Within PBEsol, Zr2VIn3 (R-3m, #166) (remark: without LO-TO splitting) is found to have a top zone-centre optical mode of 345 1/cm.

SrSnS3 (Pnma, #62) (with the lattice vectors of CaSnS3) was studied in PBEsol (remark: without LO-TO splitting), where its top zone-centre optical mode equals 354 1/cm.